Simulation summary

1. Nb2Ru3Al [P4/mmm], (110) surface, 8.8 Å film: r2SCAN meta-GGA (remark: doubtful) N(E) within ~0.2 eV of E$_{F}$ 0.479 states/eV per atom
2. tetragonal LaTi$_{2}$Ga$_{4}$(100) slab [I4/mmm, No. 139], 13.7 Å slab: HSE06 hybrid DFT computed E$_{gap}$ 0.00 eV
3. tetragonal PtCu$_{6}$Zn [P4/mmm, No. 123], neutral Pt$_\text{Cu}$ (site 1 of 2), 32-atom simulation cell: BEEF-vdW N(E) within ~0.4 eV of E$_{F}$ 0.293 states/eV per atom
4. orthorhombic ordered Cd$_{0.25}$Zn$_{0.75}$S [Pmn2$_{1}$, No. 31]: MS0 (remark: doubtful: it includes the strain energy of another functional's geometry) E$_{f}$ -0.76 eV/atom